Computed values

- ordered BeGeSb$_{0.5}$P$_{1.5}$ [No. 5]: HSE06 computed bandgap 1.06 eV
- ZnGeF$_6$ (zinc fluorogermanate) [No. 225]: r²SCAN computed bandgap 5.18 eV
- perovskite RbUO$_3$: HSE06 computed bandgap 3.74 eV
- RuC$_4$O$_4$ (ruthenium tetracarbonyl) [No. 72]: HSE06 computed bandgap 3.11 eV